{"formula": "MgSe₂(110) [Pa3̄] with a MnIr(112) [P4/mmm] overlayer", "xc": "r2SCAN+rVV10 with HSE06 band edges", "remark": "this method failed a lab check: a barrier's change between two metals on one substrate", "ΦBn [eV]": 1.60, "ΦBp [eV]": 1.07}
{"formula": "copper(111)/magnesium oxide (001) interface", "experiment": "Cu on MgO: work of adhesion 0.63 J/m² (liquid metal containing dissolved oxygen)", "xc": "r2SCAN+rVV10", "remark": "this method failed a lab check: a work of adhesion's change between two substrates", "work of separation (WoS) [J m-2]": 0.830, "work of adhesion (limited to the metal's work of cohesion) [J m-2]": 0.830, "contact angle [deg]": 124}
{"formula": "copper(111) [Fm3̄m] covered by vanadium nitride (100) [Fm3̄m], coincidence cell 3", "xc": "r2SCAN+rVV10", "work of interfacial separation [J m-2]": 1.70, "closest atomic contact across the interface [Å]": 2.13, "V_CPD [eV]": -1.12}
{"formula": "yttrium scandate (001) [Pnma] covered by potassium peroxide (110) [Cmce]", "xc": "r2SCAN+rVV10", "work of interfacial separation [J m-2]": 1.01, "closest atomic contact across the interface [Å]": 2.19, "potential step due to the interface dipole [eV]": -3.07}
{"formula": "P63/mmc V2GaC(0001) on P21/c La2SiO5(100)", "xc": "r2SCAN+rVV10", "closest atomic contact across the interface [Å]": 1.97, "potential step due to the interface dipole [eV]": 3.81}
{"formula": "Fm-3m PbF2(110) on F-43m AlAs(110)", "xc": "r2SCAN+rVV10 with HSE06 band edges", "band offset VBM(PbF₂) − VBM(AlAs) [eV]": -3.00, "band offset CBM(PbF₂) − CBM(AlAs) [eV]": 0.450}
{"formula": "a-HfO₂ with a titanium trialuminide metal gate", "xc": "DFT-r2SCAN", "remark": "a learned potential made the glass", "work function of the separated electrode [eV]": 4.07, "ideal work of separation with unrelaxed surfaces [J m-2]": 2.19}
{"formula": "copper disulfide (100) [Pa3̄] covered by lead(100) [Fm3̄m]", "xc": "r2SCAN+rVV10", "work of interfacial separation [J m-2]": 0.788, "closest atomic contact across the interface [Å]": 2.87, "V_CPD [eV]": -1.46}
{"formula": "cadmium sulfide (111)A [F4̄3m] covered by bismuth selenide (0001) [R3̄m]", "xc": "r2SCAN+rVV10", "work of interfacial separation [J m-2]": 0.376, "closest atomic contact across the interface [Å]": 2.99, "potential step due to the interface dipole [eV]": -0.449}
{"formula": "silicon(111) [Fd3̄m]/Bi₂Te₂S(0001) [R3̄m] stack", "xc": "r2SCAN+rVV10 with HSE06 band edges", "band offset VBM(Si) − VBM(Bi₂Te₂S) [eV]": 0.562, "band offset CBM(Si) − CBM(Bi₂Te₂S) [eV]": 1.44}
{"formula": "HoAuSn(110) [F4̄3m] covered by antimony selenide (100) [Pnma]", "xc": "r2SCAN+rVV10", "work of interfacial separation [J m-2]": 1.42, "closest atomic contact across the interface [Å]": 2.66, "potential step due to the interface dipole [eV]": 0.494}
{"formula": "vanadium(110)/Al-terminated Ti₂AlC(0001) interface", "xc": "r2SCAN+rVV10", "work of separation (WoS) [J m-2]": 3.90, "work of adhesion (limited to the metal's work of cohesion) [J m-2]": 3.90, "contact angle [deg]": 70.4, "interfacial distance [Å]": 2.11}
{"formula": "yttrium disilicate (110) [C2/m] covered by tantalum hemicarbide (011̄1) [P3̄m1]", "xc": "r2SCAN+rVV10", "closest atomic contact across the interface [Å]": 2.14, "potential step due to the interface dipole [eV]": 1.50}
{"formula": "zirconia(100) [P4₂/nmc]/barium oxide (100) [Fm3̄m] stack, coincidence cell 2", "xc": "r2SCAN+rVV10 with HSE06 band edges", "band offset VBM(ZrO₂) − VBM(BaO) [eV]": -0.876, "band offset CBM(ZrO₂) − CBM(BaO) [eV]": 1.59}
{"formula": "Ca₃PN(100) [Pm3̄m] covered by titanium aluminide (101) [P4/mmm], coincidence cell 3", "xc": "r2SCAN+rVV10", "remark": "this method failed a lab check: work of separation", "work of interfacial separation [J m-2]": 1.91}
{"formula": "o-Fe₃B", "experiment": "Fe3B (amorphous): Young's modulus 175.5 GPa (293 K)", "xc": "DFT-r2SCAN", "elastic shear modulus [GPa]": 107, "Young's modulus [GPa]": 274}
{"formula": "neodymium disulfide (100) [P2₁/c] with a PrPt₂(100) [Fd3̄m] overlayer", "xc": "r2SCAN+rVV10 with HSE06 band edges", "remark": "this method failed a lab check: a barrier's change between two metals on one substrate; 4f levels left out", "ΦBn [eV]": -0.293, "ΦBp [eV]": 1.31}
{"formula": "tetragonal CuGa₃As₂Se₂", "sg": "P4̄m2", "xc": "DFT-r2SCAN", "ε_misfit on InP(001) (best match with symmetry retained) [%]": 5.1, "area of the smallest interface cell matching the InP(001) substrate to within 2% [Å²]": 140, "misfit strain ε on the InP(001) substrate (optimal simple match with symmetry preserved) [%]": 5.1, "epitaxial strain on InP(001) (best simple match) [%]": 5.1}
{"formula": "copper tungsten sulfide/In2Se3-tet van der Waals heterostructure", "xc": "r2SCAN+rVV10 with HSE06 band edges", "remark": "this method failed a lab check: barrier for holes", "band offset VBM(In₂Se₃-tet) − VBM(Cu₂WS₄) [eV]": 0.837}
{"formula": "platinum diphosphide (100) [Pa3̄] covered by zinc gallate (100) [Fd3̄m]", "xc": "r2SCAN+rVV10", "work of interfacial separation [J m-2]": 2.22, "closest atomic contact across the interface [Å]": 1.62, "potential step due to the interface dipole [eV]": -0.617}
{"formula": "Ba₃P₂O₈(0001) [R3̄m]/molybdenum disulfide (0001) [P6₃/mmc] stack", "xc": "r2SCAN+rVV10 with HSE06 band edges", "band offset VBM(Ba₃P₂O₈) − VBM(MoS₂) [eV]": 0.111, "band offset CBM(Ba₃P₂O₈) − CBM(MoS₂) [eV]": 5.72}
{"formula": "a-SiO₂/(Ac,Y)Ox/a-HfO₂ (Ac:Y = 50:50 in the interlayer)", "xc": "DFT-r2SCAN", "remark": "a learned potential made the glass", "Vt shift [V]": -0.533, "thickness added by the inserted layer [Å]": 2.98, "energy per cation with respect to the bulk crystalline oxide [eV]": -0.392}
{"formula": "scandium aluminate (100) [Pnma] with a rhodium monotelluride (101̄0) [P6₃/mmc] overlayer", "xc": "r2SCAN+rVV10 with HSE06 band edges", "remark": "this method failed a lab check: a barrier's change between two metals on one substrate", "ΦBn [eV]": 3.53, "ΦBp [eV]": 3.00}
{"formula": "tetragonal ordered Hf₀.₅Zr₀.₅N", "sg": "P4/mmm", "case": "(0 0 1) face", "xc": "DFT-PBEsol", "surface energy [J m-2]": 1.7}